Simulation summary

Formula; Space group; Case; Theory; Near-Fermi-level density of states (DOS, window half-width ≈ 0.4 eV) [states/eV per atom]
Si2CGe; R3m; Sb replacing Ge, 1 out of 7; r2SCAN meta-GGA; 0.203
CuBiO3; R-3c; -; DFT (PBEsol); 0.633